According to r²SCAN, V₂Co₄PtGeSi₄ [I4mm] (at 7.5 GPa) has a volume change of -3.113 %.
At the GGA-PBEsol level, MnPtCu₂ [P4/mmm] (at 2.5 GPa) shows a volume change of -1.327 %.
According to r2SCAN+D3(BJ), Zr₃Se₂ [I4/mmm] (at 4.5 GPa) has a volume change of -5.478 %.
At the r²SCAN level, AgCu₂Bi₄ [R3̄m] (at 3 GPa) shows a volume change of -4.073 %.